First-principles data

* slab model of the monoclinic Hf₀.₅Zr₀.₅O₂ (111) surface (P21/c, free-standing, 10 cation layers), Hf planes alternating with Zr planes, no capping or adsorbates: one-shot HSE06 on r²SCAN+rVV10 orbitals and geometries (remark: this method missed its lab check; the k-mesh can miss a band edge) ionisation energy (from the bulk band edge, face with the higher vacuum level) 8.07 eV, ionisation energy (from the bulk band edge, face with the lower vacuum level) 8.02 eV
* gas-phase reaction cyclo[C(CH3)CH2CH2CHCHCH] → cyclo[C(CH2)CH2CHCHCHCH] + H2: ωB97M-V//PBE0-D3(BJ) (remark: not checked against measurements) reaction enthalpy at 298 K 122.2 kJ/mol
* Br-adsorbed Al(110) (θ = 6.7 Br/nm², initially adsorbate-free surface), removal of one surface atom as AlBr(g), 0.90 nm² slab cell: RPBE//r²SCAN+rVV10 (remark: not checked against measurements; an upper bound) removal energy (at the easiest site found, with any ligands taken from the surface) 1.50 eV
* gas-phase dissociative electron attachment e⁻ + Ge(OMe) → Ge + OCH3⁻: CCSD(T)//ωB97X-D3(BJ) (remark: not checked against measurements; an atom's spin-orbit lowering may be too small) thermochemical threshold energy at 0 K 2.16 eV